First-principles data

BLYP gives SrCaHf2O6 (I-42m) (remark: doubtful: it includes the strain energy of another functional's geometry) a formation energy of -3.54 eV per atom.
TPSS gives Ga₄PbSi (R3m) (-1% uniaxial strain parallel to [0001]) an electronic density of states near the Fermi level (within about 0.2 eV) of 0.417 states/eV per atom.